Simulation summary

r²SCAN run on CuSnBi [F-43m], Al substituting for Sn, 1 in 8 (remark: doubtful) finished: ΔE_sub = -0.10 eV
r²SCAN run on L21 Ru2SnZr, In replacing Sn (In_Sn), 1 in 8 finished: ΔE_sub = 0.45 eV
GGA-PBEsol run on AuGa2Mg2 [C2/m], Li replacing Au (Li_Au), 1 in 6 finished: ΔE_sub = 0.87 eV
LDA run on 1T-Te2Zr [P-3m1], Na replacing Zr (Na_Zr), 1 in 9 finished: ΔE_sub = 2.77 eV